Computed values

[PBEsol] BaPt2P (I41/amd), neutral Ba vacancy, 32-atom cell, from the pure elements: formation energy = 4.37 eV
[r²SCAN+rVV10] Ti2PbCaO6 (#38), neutral titanium vacancy (V_{Ti}), 30-atom supercell, elemental reference states: formation energy = 13.73 eV
[LDA] Al4Ni5Zr (#123), neutral nickel vacancy (V_{Ni}) (site 2 of 3), 40-atom supercell, elemental reference states (remark: doubtful: it includes the strain energy of another functional's geometry): formation energy = 1.81 eV
[r²SCAN+rVV10] MnMg2I6, neutral iodine vacancy (V_{I}) in a sheet, 36-atom supercell, elemental reference states (remark: doubtful: it includes the strain energy of another functional's geometry): formation energy = 3.81 eV
[PBEsol] SiAs2, neutral arsenic vacancy (V_{As}) (site 3 of 4) in a sheet, 48-atom simulation cell, As-rich chemical potentials: formation energy = 1.77 eV
[PBEsol] MgLi2Si (#216), neutral magnesium vacancy (V_{Mg}), 64-atom supercell, elemental reference states (remark: doubtful): formation energy = -0.69 eV
[PBEsol] La2Rh3Ge (R-3m), neutral Ge vacancy, 24-atom cell, from the pure elements: formation energy = 3.10 eV
[rev-vdW-DF2] Mo3WS4Se2Te2 (#156), neutral molybdenum vacancy (V_{Mo}) (next to 6 Te), 36-atom supercell, elemental reference states: formation energy = 2.27 eV